First-principles data

Crystal	Symmetry	Functional	Result
In3Mg3Ba	Pmmn, orthorhombic	r2SCAN meta-GGA	field gradient Vzz (Ba) 3.74 ×10²¹ V/m²; field gradient's asymmetry (Ba) 0.17; quadrupole coupling size (Ba) 21.3 MHz; highest NQR line (Ba) 10.7 MHz
α-BiSeO3Cl	-	r2SCAN meta-GGA	electron mass (along b) 0.64 m_e; electron mass (along c) 1.4 m_e; electron mass (along a) 4.5 m_e
CrScKBr6	C2/c, monoclinic	r2SCAN+U+rVV10	magnetisation 0.16 T
ZnIBr	Ima2	r2SCAN+rVV10	energy above hull 31 meV/atom; cohesive energy 2.35 eV/atom; density 4.40 g/cm³; formation energy with spin-orbit coupling -0.801 eV/atom